At the SCAN level, ScIn3N4 (space group Pm-3m) (-3% biaxial strain in the (001) plane) shows a calculated smallest direct gap of 1.433 eV. At the PBEsol level, a sheet of Sn3Se4S2 shows a lattice constant a of 6.485 Å, a lattice constant b of 11.23 Å, a mean distance to the nearest neighbour of 2.630 Å and a height between the outermost atoms of 3.204 Å. According to PBE+D3, ordered GaAs0.5Sb0.5 (space group P3m1, no. 156) has a formation energy of -0.21 eV/atom. According to PET-OMat-S (machine-learned potential), CuPt-ordered Ga2PAs (space group R3m) (+0.8% uniaxial strain along [0001]) has a volume of 22.4 Å³/atom. According to PBE, smithsonite (CO3Zn) (at a pressure of 5 GPa) has a hole mass (harmonic mean over directions) of 1.679 m_e. According to PBE0, ScGaZnO4 (space group R3m) has a calculated band gap of 4.89 eV. At the r2SCAN level, Al2LaLuO6 (space group Imm2, no. 44) (remark: doubtful: it includes the strain energy of another functional's geometry) shows a formation energy of -3.66 eV/atom. At the PBEsol level, HfN2Nb (space group P-6m2, no. 187) shows a formation energy of -1.63 eV/atom. At the GW (G0W0@PBEsol) level, 3C-CSi (space group F-43m, no. 216) (at a pressure of 6 GPa) shows a calculated smallest direct gap of 5.632 eV. In experiments on CSi (3C, F-43m) at ambient pressure, the smallest direct gap is 6.0 eV (298 K). According to PBEsol, a two-dimensional structure of PbSe has an electron affinity of 3.27 eV. At the PBE level, Pd shows an elastic constant C44 of 69.21 GPa. In the lab, Pd (Fm-3m) shows a C44 of 71.37 GPa (single crystal, 293 K, ultrasonic). At the PBE0@PBE level, BrI2PbRb (space group P4/mmm, no. 123) shows a calculated smallest direct gap of 2.737 eV.